First-principles data

r2SCAN predicts that TaW2CN2 [P3m1] has a mean density of states in a window of roughly ±0.4 eV centred on E_F of 0.296 states/eV per atom.
BEEF-vdW gives the (110) surface of Nb3Rh [Fm-3m] (6.8 Å film) a work function Φ of 4.65 eV.
PBEsol predicts that SrCuCrS3 [P2_1/m] has a heat of formation of -1.09 eV atom⁻¹.
When As2O3 (monoclinic, P21/c) is measured, the band gap is 4.0 eV. HSE06+D3(BJ) gives As2O3 [C2] a calculated bandgap of 4.51 eV.
r2SCAN predicts that HfPdGe [Pnma] has a calculated density of 11.81 g/cc, an average distance from each atom to its closest neighbor of 2.601 Å, an a-axis length of 6.649 Å, a cell parameter along the b axis of 3.933 Å, a lattice constant c of 7.693 Å and a mean separation ⟨d⟩ between hafnium and its 15 closest neighbors of 3.085 Å.
r2SCAN gives the (100) surface of Zr3NbBi [C2/m] (10.9 Å film) a mean density of states in a window of roughly ±0.2 eV centred on E_F of 0.984 states/eV per atom.
HSE06 gives neutral germanium on the gallium site (Ge_Ga) (site 3 of 3) in Sr2ZnGa4Ge3 [P-4m2] (30-atom cell) a mean density of states in a window of roughly ±0.4 eV centred on E_F of 0.227 states/eV per atom.
r2SCAN predicts that FeCo6Ga3 [P2_1/m] has a separation of the closest pair of atoms of 2.422 Å.
rVV10 predicts that Se substituting for S (site 10 of 10) in Ta2W3S10 [P1] (1 in 20) has a mean density of states in a window of roughly ±0.4 eV centred on E_F of 0.355 states/eV per atom.
r²SCAN+SOC predicts that palladium at the indium position (Pd_In) in rock-salt indium(II) telluride (1 in 27) has a mean density of states in a window of roughly ±0.4 eV centred on E_F of 0.431 states/eV per atom.
r²SCAN+SOC predicts that YHfGe [P4/nmm] has a mean density of states in a window of roughly ±0.4 eV centred on E_F of 0.688 states/eV per atom.
PBEsol gives the (11-20) surface of MgSc2MnO6 [R-3] (10.5 Å film) a calculated bandgap of 1.12 eV.